DFT results

We ran harmonic transition-state theory on optB88-vdW//rev-vdW-DF2 on Ti(C2H4)Br3 dissociation into TiBr3 and C2H4 on the Al-terminated (110) surface of γ-TiAl (remark: the same calculation in rev-vdW-DF2 missed its lab check on barriers) and found that its log10(kf/s⁻¹) at 200 °C is 7.7, its log10(kf/s⁻¹) at 300 °C is 8.7, its log10(kf/s⁻¹) at 400 °C is 9.4 and its base-10 logarithm of the per-site reverse rate constant in s⁻¹ at 300 °C and unit coverages is 12.8. When CHNC(CH3)NC(a) → CH3C(N)NC(a) + CH(a), CoAl(110), Al/Co termination is calculated with harmonic transition-state theory on rev-vdW-DF2 (remark: this method missed its lab check on barriers), the log10(kf/s⁻¹) at 200 °C is 2.9, the log10(kf/s⁻¹) at 300 °C is 4.6 and the log10(kf/s⁻¹) at 400 °C is 5.8. We ran harmonic transition-state theory on r2SCAN+rVV10//rev-vdW-DF2 on the dissociation of adsorbed CH2NH into adsorbed CHNH and H on Ru(10-11) (remark: the same calculation in rev-vdW-DF2 missed its lab check on barriers) and found that its log10(kf/s⁻¹) at 200 °C is 12.7, its log10(kf/s⁻¹) at 300 °C is 12.8, its log10(kf/s⁻¹) at 400 °C is 12.9, its base-10 logarithm of the per-site reverse rate constant in s⁻¹ at 300 °C and unit coverages is 6.9 and its base-10 logarithm of the reactive sticking coefficient at 300 °C is 0.0. When the reaction Cu(iPr-amd)* → Cu(CH3CH(CH2)NC(CH3)NCH(CH3)CH3)* + H* on Al-terminated θ-CuAl2(001) precovered with 21.9 Cu per nm² (1.83 nm² cell, iPr-amd: N,N'-diisopropylacetamidinate) is calculated with harmonic transition-state theory on rev-vdW-DF2 (remark: this method missed its lab check on clean surfaces' barriers; the surface itself rearranges; the layer rearranges into a lower form than its reference; counts from the reactant's rearranged layer; the top may be too high, as its layer is in a higher form than the reactant's; the layer is metastable; may be too fast, as any rise to the separated fragments isn't counted), the log10(kf/s⁻¹) at 200 °C is 0.6, the log10(kf/s⁻¹) at 300 °C is 2.6 and the log10(kf/s⁻¹) at 400 °C is 4.0. When the dissociation of adsorbed CH3CH2CH2C into adsorbed CH3CH2CHC and H on Ir(211) is calculated with harmonic transition-state theory on RPBE//rev-vdW-DF2, the log10(kf/s⁻¹) at 200 °C is 8.3, the log10(kf/s⁻¹) at 300 °C is 9.1, the log10(kf/s⁻¹) at 400 °C is 9.7 and the base-10 logarithm of the per-site reverse rate constant in s⁻¹ at 300 °C and unit coverages is 6.4. We ran harmonic transition-state theory on RPBE//rev-vdW-DF2 on H atom transfer from adsorbed CH3CHC to the Al-terminated Al3Ti(110) surface, leaving CH2CHC* and found that its log10(kf/s⁻¹) at 200 °C is 0.7, its log10(kf/s⁻¹) at 300 °C is 2.9, its log10(kf/s⁻¹) at 400 °C is 4.5 and its base-10 logarithm of the per-site reverse rate constant in s⁻¹ at 300 °C and unit coverages is 6.5. We ran harmonic transition-state theory on rev-vdW-DF2 on the reaction MoO2(NH)Cl2* → MoO2(HCl)NCl* on Mo/N-terminated β-Mo2N(001) (remark: this method missed its lab check on barriers; no saddle was found on the path) and found that its log10(kf/s⁻¹) at 200 °C is 0.7, its log10(kf/s⁻¹) at 300 °C is 3.0 and its log10(kf/s⁻¹) at 400 °C is 4.7. We ran harmonic transition-state theory on optB88-vdW//rev-vdW-DF2 on scission of surface-bound BH2N(CH3)2 into surface-bound N(CH3)2 and BH2 on Mo(321) (remark: the same calculation in rev-vdW-DF2 missed its lab check on barriers) and found that its log10(kf/s⁻¹) at 200 °C is 4.7, its log10(kf/s⁻¹) at 300 °C is 6.3, its log10(kf/s⁻¹) at 400 °C is 7.4, its base-10 logarithm of the per-site reverse rate constant in s⁻¹ at 300 °C and unit coverages is -0.1 and its base-10 logarithm of the reactive sticking coefficient at 300 °C is 0.0. We ran harmonic transition-state theory on r2SCAN+rVV10//rev-vdW-DF2 on the reaction Al(C2H5)F* → AlF* + C2H5* on Al-terminated Al3Ta(110) (remark: the same calculation in rev-vdW-DF2 missed its lab check on barriers; the saddle has no imaginary mode on a rigid slab; the saddle is mainly another motion than the bond's breaking) and found that its log10(kf/s⁻¹) at 200 °C is 1.2, its log10(kf/s⁻¹) at 300 °C is 3.3, its log10(kf/s⁻¹) at 400 °C is 4.7 and its base-10 logarithm of the per-site reverse rate constant in s⁻¹ at 300 °C and unit coverages is 10.6. We ran harmonic transition-state theory on r2SCAN+rVV10//rev-vdW-DF2 on the reaction CH2CHCH2* → CH2CHCH* + H* on Co/Si-terminated CoSi(100) (remark: the same calculation in rev-vdW-DF2 missed its lab check on barriers; the barrier may be too low, as DFT didn't follow the whole path; the slab's lower magnetic state isn't used) and found that its log10(kf/s⁻¹) at 200 °C is 0.8, its log10(kf/s⁻¹) at 300 °C is 3.2, its log10(kf/s⁻¹) at 400 °C is 4.8 and its base-10 logarithm of the per-site reverse rate constant in s⁻¹ at 300 °C and unit coverages is 6.5. When the decomposition of adsorbed Al(CH3CH(CH2)CH3)I to surface-bound Al(CH3CH(CH2)CH3) and an adsorbed iodine atom on the Al/Sc-terminated (111) surface of Al3Sc is calculated with harmonic transition-state theory on r2SCAN+rVV10//rev-vdW-DF2 (remark: the same calculation in rev-vdW-DF2 missed its lab check on barriers), the log10(kf/s⁻¹) at 200 °C is 12.0, the log10(kf/s⁻¹) at 300 °C is 12.1, the log10(kf/s⁻¹) at 400 °C is 12.2 and the base-10 logarithm of the per-site reverse rate constant in s⁻¹ at 300 °C and unit coverages is 10.7. We ran harmonic transition-state theory on optB88-vdW//rev-vdW-DF2 on SiF2CH3* → SiFCH3* + F* on the Si-terminated C54-TiSi2(111) surface (remark: the same calculation in rev-vdW-DF2 missed its lab check on barriers) and found that its log10(kf/s⁻¹) at 200 °C is 8.7, its log10(kf/s⁻¹) at 300 °C is 9.4, its log10(kf/s⁻¹) at 400 °C is 9.8 and its base-10 logarithm of the per-site reverse rate constant in s⁻¹ at 300 °C and unit coverages is 11.9.